{"formula": "hexagonal CaCuSr", "sg": "P-62m, no. 189", "xc": "DFT-r2SCAN", "width of the middle 80% of the filled Cu d states [eV]": 0.25}